Simulation summary

1. ThAuSi (P-6m2): linear response in PBEsol electron-phonon coupling constant λ 1.26
2. tetragonal Ge1 Rh1 Th1 (I4_1md): linear response in PBEsol electron-phonon coupling constant λ 1.49
3. HfTiAl (P63/mmc): linear response in PBEsol electron-phonon coupling constant λ 0.45
4. NiAs-type titanium monoarsenide: linear response in PBEsol electron-phonon coupling constant λ 0.34
5. BaPtSn3 (I4mm): linear response in PBEsol electron-phonon coupling constant λ 0.32
6. tetragonal As1 Ca1 Ru2 Si1 (I4mm): linear response in PBEsol electron-phonon coupling constant λ 0.36
7. hexagonal Ba1 Cd1 Si1 (P-6m2): linear response in PBEsol electron-phonon coupling constant λ 0.39
8. tetragonal Ba1 Rh1 Si1 (P4/nmm): linear response in PBEsol electron-phonon coupling constant λ 0.31
9. B2 NdMg: linear response in PBEsol electron-phonon coupling constant λ 0.45